First-principles data

Calculations on P6<sub>3</sub>/mmc Ti(0001) on an I4<sub>1</sub>/amd TaBO<sub>4</sub>(110) substrate with r2SCAN+rVV10 with HSE06 band edges (remark: this method failed a lab check: a barrier's change between two metals on one substrate) yield a Schottky barrier to the conduction band of 0.858 eV and a Schottky barrier to the valence band of 4.44 eV.
With r2SCAN+rVV10 with HSE06 band edges, we obtain for Fm-3m VH<sub>2</sub>(110) on a P-42<sub>1</sub>m AgYTe<sub>2</sub>(100) substrate (remark: this method failed a lab check: a barrier's change between two metals on one substrate) a Schottky barrier to the conduction band of 0.970 eV and a Schottky barrier to the valence band of 0.467 eV.
With r2SCAN+rVV10 with HSE06 band edges, we obtain for I4<sub>1</sub>/amd YSi<sub>2</sub>(103) on a P-3m1 CaMg<sub>2</sub>Sb<sub>2</sub>(0001) substrate (remark: this method failed a lab check: a barrier's change between two metals on one substrate) a Schottky barrier to the conduction band of 0.900 eV and a Schottky barrier to the valence band of 0.275 eV.
Calculations on Fm-3m Cu(100) on a Cmc2<sub>1</sub> Ca<sub>3</sub>Ti<sub>2</sub>O<sub>7</sub>(100) substrate with r2SCAN+rVV10 with HSE06 band edges (remark: this method failed a lab check: a barrier's change between two metals on one substrate) yield a Schottky barrier to the conduction band of 0.690 eV and a Schottky barrier to the valence band of 3.34 eV.
With r2SCAN with hybrid band edges, we obtain for a Ga<sub>0.7</sub>Si<sub>0.3</sub>O<sub>1.65</sub>/GaN stack (remark: a learned potential made the glass; this method failed a lab check: barrier for electrons) a CBO (Ga<sub>0.7</sub>Si<sub>0.3</sub>O<sub>1.65</sub> − GaN) of 1.50 eV.
Calculations on Cmcm ZrSi<sub>2</sub>(010) on a Fd-3m Ge(100) substrate with r2SCAN+rVV10 with HSE06 band edges (remark: this method failed a lab check: a barrier's change between two metals on one substrate) yield a Schottky barrier to the conduction band of 0.610 eV and a Schottky barrier to the valence band of 0.0611 eV.
Calculations on the ThO<sub>2</sub>(111) (fluorite type)–TiN(001) interface with r2SCAN+rVV10 with HSE06 band edges yield a Schottky barrier to the conduction band of 1.64 eV.
Calculations on Fm-3m Al(111) on a Fdd2 PtF<sub>4</sub>(100) substrate with r2SCAN+rVV10 with HSE06 band edges (remark: this method failed a lab check: a barrier's change between two metals on one substrate) yield a Schottky barrier to the conduction band of 1.46 eV and a Schottky barrier to the valence band of 1.84 eV.
With r2SCAN+rVV10 with HSE06 band edges, we obtain for Fm-3m Al(110) on a P4/nmm LaCuOSe(102) substrate, lattice match 3 (remark: this method failed a lab check: a barrier's change between two metals on one substrate) a Schottky barrier to the conduction band of 1.24 eV and a Schottky barrier to the valence band of 1.38 eV.
Calculations on P63/mmc Nb2AlC(10-10) on F-43m YNiBi(110) with r2SCAN+rVV10 with HSE06 band edges (remark: this method failed a lab check: a barrier's change between two metals on one substrate) yield a Schottky barrier to the conduction band of 0.238 eV and a Schottky barrier to the valence band of -0.0190 eV.
Calculations on I4/mmm SrGa4(101) on Pnma SnSe(100) with r2SCAN+rVV10 with HSE06 band edges (remark: this method failed a lab check: a barrier's change between two metals on one substrate) yield a Schottky barrier to the conduction band of -0.0887 eV and a Schottky barrier to the valence band of 1.07 eV.
With r2SCAN+rVV10 with HSE06 band edges, we obtain for I4/mcm Nb<sub>5</sub>Ge<sub>3</sub>(101) on a Fm-3m K<sub>2</sub>Te(111) substrate (remark: this method failed a lab check: a barrier's change between two metals on one substrate) a Schottky barrier to the conduction band of 0.319 eV and a Schottky barrier to the valence band of 2.46 eV.
Calculations on Fd-3m LaNi<sub>2</sub>(110) on a P-3m1 Mg<sub>3</sub>Nb<sub>6</sub>O<sub>11</sub>(11-20) substrate with r2SCAN+rVV10 with HSE06 band edges (remark: this method failed a lab check: a barrier's change between two metals on one substrate) yield a Schottky barrier to the conduction band of 0.228 eV and a Schottky barrier to the valence band of 0.954 eV.
With r2SCAN+rVV10 with HSE06 band edges, we obtain for P4/nmm Ta<sub>2</sub>Se(001) on a P4<sub>2</sub>/mnm GeO<sub>2</sub>(100) substrate (remark: this method failed a lab check: a barrier's change between two metals on one substrate) a Schottky barrier to the conduction band of -0.136 eV and a Schottky barrier to the valence band of 3.89 eV.
With r2SCAN with HSE06 band edges, we obtain for AlP(110) contacted by In (remark: this method failed a lab check: a barrier's change between two contacts on one III–V crystal; this method failed a lab check: a barrier's change between two nitrides or other such compounds on Si or Ge) a Schottky barrier to the conduction band of 1.10 eV and a Schottky barrier to the valence band of 1.15 eV.
With r2SCAN with HSE06 band edges, we obtain for SiGe(110) contacted by Ti<sub>5</sub>Ge<sub>3</sub> a Schottky barrier to the conduction band of 0.441 eV and a Schottky barrier to the valence band of 0.593 eV.